At the r2SCAN meta-GGA level, Li2NbSbO6 [R3, rhombohedral] (R3 configuration, 100% heteroatomic pairs) (remark: doubtful: it includes the strain energy of another functional's geometry) shows a relative energy vs. the R3 ordering with 46% heteroatomic pairs of -66.54 meV atom⁻¹.

According to SevenNet-l3i5 (machine-learned potential), LuGa2AlO6 [R3, rhombohedral] (R3 configuration, 54% heteroatomic pairs) has a relative energy vs. the R3 ordering with 46% heteroatomic pairs of -1.893 meV atom⁻¹.

According to DFT (PBE), ScGa2AlO6 [R3, rhombohedral] (R3 configuration, 54% heteroatomic pairs) has a relative energy vs. the R3 ordering with 46% heteroatomic pairs of -1.390 meV atom⁻¹ and a hole effective mass (harmonic mean over directions) of 2.165 mₑ.

According to rSCAN, Sc2InAlO6 [R3] (R3 order with 100% unlike pairs) (remark: doubtful: it includes the strain energy of another functional's geometry) has a relative energy vs. the R3 ordering with 46% heteroatomic pairs of 7.154 meV atom⁻¹.

At the AM05 level, Mg2AlNbO6 [R3, rhombohedral] (R3 configuration, 77% heteroatomic pairs) (remark: doubtful: it includes the strain energy of another functional's geometry) shows a relative energy vs. the R3 ordering with 46% heteroatomic pairs of 25.13 meV atom⁻¹.

At the DFT (PBEsol) level, Li2NbBiO6 [R3] (R3 order with 23% unlike pairs) shows a relative energy vs. the R3 ordering with 46% heteroatomic pairs of 81.03 meV atom⁻¹.